Calculated properties

| Compound | Space group | System | Functional | Remark | Result | measured |
|---|---|---|---|---|---|---|
| monoclinic Al2Ga4P3Sb3 | Cm, no. 8 | - | PET-MAD-S 1.6 (machine-learned potential) | - | heat of formation -0.33 eV/atom | - |
| trigonal W2InRbO8 | P-3m1, no. 164 | point defect P_O (1-fold site), dopant: P, 12.5% | WC | - | net μ_spin per cell 1 μB; maximum site-projected spin moment 0.274 μB | - |
| triclinic Hg5MgSeTe5 | P1, no. 1 | point defect P_Te (site 2 of 5), 1/15 substitution | DFT-LDA | doubtful: it includes the strain energy of another functional's geometry | substitution energy E_sub 0.91 eV | - |
| tetragonal GaZnNb | P4/nmm, no. 129 | (100)-oriented surface, d_slab = 7.3 Å | DFT (r2SCAN) | - | electronic density of states near the Fermi level (within about 0.2 eV) 0.559 states/eV per atom | - |
| tetragonal SnAgMg | I4/mmm, no. 139 | neutral point defect B_i, 30-atom simulation cell, with respect to the elemental phases | hybrid DFT (HSE06) | doubtful: it includes the strain energy of another functional's geometry | formation energy 2.60 eV | - |
| RuW4V5 | - | thin film exposing the (101) face, approx. thickness: 9 Å, orientation: {510} (parent cubic basis), substitution: Nb for outermost V | HISS | - | electronic density of states near the Fermi level (within about 0.2 eV) 0.491 states/eV per atom | - |
| orthorhombic Bi2CdCa2 | Cmc21, no. 36 | (010)-oriented surface, d_slab = 17.5 Å | hybrid DFT (HSE06) | - | EA 2.70 eV | - |
| orthorhombic Ta2Zr2Mg5 | Immm, no. 71 | - | r²SCAN+rVV10 | doubtful: it includes the strain energy of another functional's geometry | heat of formation 0.13 eV/atom | - |
| cubic Pd12W | Im-3, no. 204 | (001)-oriented surface, d_slab = 7.3 Å | BLYP | - | work function Φ 4.62 eV | - |
| KAuBr3 | - | (100) film, about 11 Å thick (on the ordered crystal's own axes), with I for the outermost Br | DFT (r2SCAN) | - | EA 5.02 eV | - |
| CuO | P42/mmc | S substituting for O, 1 in 16 | DFT (r2SCAN) | - | unit-cell parameter a 2.928 Å; unit cell dimension c 5.180 Å; average nearest-neighbor distance at the 4-coordinate dopant site 2.154 Å; volumetric strain based on volume per atom 3.456 % | - |
| tetragonal RuMoNb6 | I4/mmm, no. 139 | point defect Ir_Ru, 1/4 substitution | DFT (PBEsol) | - | electronic density of states near the Fermi level (within about 0.4 eV) 0.700 states/eV per atom | - |
| tetragonal Au2Pt | I4/mmm, no. 139 | - | HISS | - | electronic density of states near the Fermi level (within about 0.4 eV) 0.304 states/eV per atom | - |
| hexagonal Cu2Ti | P63/mmc, no. 194 | point defect Fe_Cu (site 1 of 2), 1/24 substitution | DFT (r2SCAN) | - | substitution energy E_sub 0.87 eV | - |
| orthorhombic Ni2PtB | Cmcm, no. 63 | - | r²SCAN+rVV10 | - | electronic density of states near the Fermi level (within about 0.2 eV) 0.532 states/eV per atom | - |
| BaO | P63/mmc | (10-10) surface, 7.8 Å film | HSEsol | - | EA 0.90 eV | BaO (Fm-3m): electron affinity 0.57 eV |
| β-PbLi | Pm-3m, no. 221 | point defect In_Pb, 1/16 substitution | AM05 | doubtful: it includes the strain energy of another functional's geometry | substitution energy E_sub 0.04 eV | - |
| B3N2As | I-4m2 | neutral N interstitial, 30-atom cell | DFT (r2SCAN) | - | maximum change in position of a host atom 0.674 Å | - |
| ScTaO4 | P21 | - | MACE-MPA-0 (machine-learned potential) | without LO-TO splitting | highest Γ-point phonon frequency 792 1/cm | - |
| ZrIn2Ga | P4/mmm | neutral Ga vacancy, 32-atom cell, from the pure elements | DFT (PBEsol) | - | formation energy 0.89 eV | - |
| HfCo6Zn5 | - | (010) film, about 12 Å thick ({110} on the underlying cubic axes), with In for the outermost Zn | HISS | - | calculated electronic band gap 0.00 eV | - |
| tetragonal Al3Cr | I4/mmm, no. 139 | point defect Fe_Cr, 1/8 substitution | hybrid DFT (HSE06) | - | substitution energy E_sub 0.36 eV | - |
| HgI2Cl | P1 | Te substituting for I (site 3 of 4), 1 in 16 | r²SCAN+D3(BJ) | - | net μ_spin per cell 1 μB; maximum site-projected spin moment 0.409 μB | - |
| orthorhombic AuBa2Se | Cmcm, no. 63 | (001)-oriented surface, d_slab = 11.8 Å | DFT (r2SCAN) | - | surface formation energy 0.60 J/m² | - |